Calculated properties

According to DFT (r2SCAN), UCoSiC (space group #129) has a states at Fermi level with spin-orbit coupling of 0.24 per eV per atom. At the DFT (r2SCAN) level, V6MnFe (space group P4/mmm) shows a colour CIELAB (L*) of 83, a colour CIELAB (a*) of -3, a colour CIELAB (b*) of 3 and a colour CIELAB (C*) of 5.